Simulation summary

r²SCAN+rVV10//rev-vdW-DF2 run on decomposition of surface-bound SiI3N(CH3)2 to surface-bound N(CH3)2 and SiI3 on silicon-terminated C54-TiSi2(111) (remark: not checked against measurements) finished: reaction energy (each species adsorbed separately) = -0.81 eV
optB88-vdW//rev-vdW-DF2 run on the reaction MoF6* + H* → MoF5* + HF* on Si-terminated hexagonal MoSi2(10-11) (remark: this method puts whole depositions too far uphill; the surface itself rearranges) finished: reaction energy (each species adsorbed separately) = 0.69 eV
r²SCAN+rVV10//rev-vdW-DF2 run on CH3CCHC(CH3)O* + O* formation from acetylacetonate (acac*) on Co/Si-terminated CoSi(100), acac: acetylacetonate (remark: not checked against measurements; the slab's lower magnetic state isn't used) finished: reaction energy (each species adsorbed separately) = -0.11 eV
rev-vdW-DF2//r²SCAN+rVV10 run on bare Ru(0001), reaction Ru(tmm)(CO)3 → C7H5O3Ru* + H* (by C-H scission; Ru(tmm)(CO)3 = tricarbonyl(trimethylenemethane)ruthenium) at a full inhibitor layer of bis(dimethylamino)dimethylsilane (bound by SiMe2(NMe2)2 → SiC6H17N2* + ½ H2; 1.9 per nm²), 1.57 nm² cell (remark: not checked against measurements; the inhibitors move aside, over an unknown barrier) finished: reaction energy (from the separated reactants to the adsorbed products) = 0.03 eV